DFT results

Si(001)-(2×1) surface terminated with hydrogen except at the reaction site, band of the twist of SiH2 bonded to C and Cl (one mode per cell) at the reacting site after the step SiH2Cl2(g) → SiH2Cl* + Cl* (at the two atoms of one dimer (bare Si and bare C)), cell area 2.4 nm² by rev-vdW-DF2 (remark: not checked against measurements; the product may have lower forms) => IR intensity per cell with the field normal to the surface 0.0 km/mol
a-SiO2 surface at a coverage of 4.1 OH/nm², band of the bend of OH bonded to Si (the 2nd highest in wavenumber of 3 such; one mode per cell) at the reacting site after the step O-H* + SiMe2(NMe2)2 → O-SiMe(NMe2)2* + CH4, cell area 1.5 nm² by r2SCAN+rVV10 (remark: not checked against measurements; one small patch, and a learned potential made the glass; the product may have lower forms) => IR intensity per cell with the field normal to the surface 4.0 km/mol